Simulation summary

formula  symmetry  functional  Bi 6s electron count per atom (filled states)  occupied Bi 6s band center relative to the Fermi level [eV]  Bi 6p electron count per atom (filled states)  As 4s electron count per atom (filled states)  occupied As 4s band center relative to the Fermi level [eV]  As 4p electron count per atom (filled states)
Bi2AsSe  R-3m  r2SCAN+rVV10  1.9  -11.20  2.6  1.8  -11.02  3.6